First-principles data

[HSE06] Cu3In3SiSe8 [P-4], (102) surface, ending in Se over Cu and In2Se3, from the bulk band edges: electron affinity (EA) = 4.7 eV